First-principles data

PBEsol on HSE06 geometries run on monoclinic ZrO2 in P21/c, As on Zr's site, charge 0, spin 1/2, about C1 symmetry, nucleus: Zr with 7 O at 2.04 to 2.27 Å, 3.68 Å from the atom with the most spin (remark: this charge is never the stable one) finished: ⁹¹Zr quadrupole coupling constant CQ = 24.0 MHz, net spin within the atom's Voronoi cell = 0.009 electrons